Computed values

r2SCAN gives vacancy-mediated diffusion of substitutional Cu paired with a vacancy on the Rh sublattice along the Σ3 (111)[1-10] symmetric tilt boundary of CsCl-type RhAl (remark: not checked against measurements) a segregation energy from the same defect in bulk RhAl (negative if bound) of -0.99 eV.